1. an O vacancy near the interface of amorphous Al2O3 on amorphous SiO2, 5.2 Å into the amorphous Al2O3 from interface 1, at a site bonded to 4 Al: HSE06 (remark: one site in one model; a metastable level; the glass itself may hold the carrier; not converged with the cell's size; this method missed its lab check; includes rebonding) vertical CTL (-1 → -2) referenced to the VBM of a-Al2O3 6.38 eV, relaxation energy after the vertical transition from charge -1 to -2 1.61 eV, vertical CTL (-2 → -1) referenced to the VBM of a-Al2O3 3.52 eV, relaxation energy after the vertical transition from charge -2 to -1 1.25 eV, mass-weighted distortion ΔQ (-1/-2) 7.8 amu^½ Å